First-principles data

Formula	Space group	Functional	Remark	net spin moment [Bohr magnetons per atom]
HgWI6	P42/mcm, tetragonal	r²SCAN+rVV10	-	0.00
PtSi2As4	P2/m, monoclinic	r²SCAN+rVV10	-	0.00
MgCrN2	R-3m, rhombohedral	r²SCAN	-	0.50
Y3N	R-3	r²SCAN	-	0.00
VWSi2	P1, triclinic	r²SCAN	-	0.00
Mn3FeTe6	P-31c, trigonal	r²SCAN	-	0.71
V2ZnSi3	P-1, triclinic	r²SCAN	-	0.00
K2Ba2OTe2	I4/mmm, tetragonal	r²SCAN	-	0.00
Y2PtO5	C2/c, monoclinic	r²SCAN	-	0.00
TlNdTe2	R-3m, rhombohedral	r²SCAN+rVV10	4f moments left out	0.00
Ba3WInP4	P6322, hexagonal	r²SCAN	-	0.00
Mg2Si3(BF4)4F12	P3, trigonal	r²SCAN	-	0.00
Ag5Au3Si2	P4/mmm, tetragonal	r²SCAN	-	0.00
PbSnI3	P-3m1, trigonal	r²SCAN+rVV10	-	0.00
MnSi2Bi	P2/m, monoclinic	r²SCAN+rVV10	-	0.00
Cd3RhO6	Ia-3	r²SCAN	-	0.00
YB4	P4/mbm	revTPSS	-	0.00
SrGaSn5	Cm, monoclinic	GGA-PBEsol	-	0.00
PdGaS3	P2/m, monoclinic	r²SCAN+rVV10	-	0.00
K5Sr3Nb4Mo4O24	C2	GGA-PBEsol	-	0.00
CoGaNbO6	P312	r²SCAN+U	-	0.00
HgBe4Se5	Pna21, orthorhombic	r²SCAN	-	0.00
Ba2Ag4O3	C2/m	r²SCAN	-	0.00
Ni3NbO6	C2/c, monoclinic	r²SCAN+U	the magnetic order is undecided	0.10